Simulation summary

Task: estimate the harmonic transition-state theory on optB88-vdW//rev-vdW-DF2 result for the reaction N2H4* → 2 NH2* on Mo(321) precovered with 1.2 PhEt per nm² (1.67 nm² cell, PhEt: ethylbenzene) (remark: the same calculation in rev-vdW-DF2 missed its lab check on clean surfaces' barriers).
Answer: log10 of the forward rate constant in s⁻¹ at 200 °C 12.9, log10 of the forward rate constant in s⁻¹ at 300 °C 13.0, log10 of the forward rate constant in s⁻¹ at 400 °C 13.1 and common logarithm of the rate constant of the back reaction in s⁻¹ per site, at 300 °C and unit coverages -19.3

Task: estimate the harmonic transition-state theory on rev-vdW-DF2 result for the dissociation of adsorbed CH₃CH(CH₃)OH to adsorbed CH₃C(CH₃)OH and H on Rh(111) with 1.9 preadsorbed acetylacetonate ligands per nm² (1.57 nm² cell, acac: acetylacetonate) (remark: this method missed its lab check on clean surfaces' barriers; the barrier may be too high, as the path starts above the reactants' lowest state; may be too fast, as any rise to the separated fragments isn't counted).
Answer: log10 of the forward rate constant in s⁻¹ at 200 °C 2.2, log10 of the forward rate constant in s⁻¹ at 300 °C 4.1 and log10 of the forward rate constant in s⁻¹ at 400 °C 5.4